DFT results

| Formula | Case | Functional | Remark | Barrier to permeation (highest point of the easiest path through the glass, relative to the free gas) [eV] | Barrier to diffusion (highest point of the easiest path through the glass, relative to the lowest site) [eV] |
|---|---|---|---|---|---|
| densified a-SiO2 | one HCl molecule, at the bottleneck of one simulation cell, within a ring of 8 Si and 8 O, centered 1.77 Å from the nearest atom of the unperturbed glass, shortest contact H···O 1.71 Å | PBE0-D3(BJ) on r2SCAN+rVV10 geometries | not checked against measurements; the glass is a bond-switching model; for the intact gas, which may also react with the glass | 1.98 | 2.21 |